Calculated properties

the reaction SiH2N(C(CH3)(NCH3))(CH3)* → SiHN(C(CH3)(NCH3))(CH3)* + H* on Ni/Si-terminated NiSi(111); harmonic transition-state theory on RPBE//rev-vdW-DF2 (remark: the barrier may be too low, as DFT didn't follow the whole path); log10 kf(200 °C) in s⁻¹ 9.3; log10 kf(300 °C) in s⁻¹ 10.2; log10 kf(400 °C) in s⁻¹ 10.8